r²SCAN predicts that CrMn2Pt (space group #225) (remark: doubtful) has a mass per unit volume of 9.663 g/cc, an avg. NN distance r_NN of 2.711 Å, a cell parameter a of 6.260 Å and an avg. NN distance at the Pt site (8 neighbors) of 2.711 Å.
r²SCAN predicts that CrCo3S4 (space group #215) (+1% biaxial strain in the (001) plane) has a mass per unit volume of 4.453 g/cc, an avg. NN distance r_NN of 2.166 Å, a shortest Co–neighbor distance in the first coordination shell of 2.191 Å, a largest Co–ligand distance in the first coordination shell of 2.192 Å and a (001) out-of-plane strain of -0.559 %.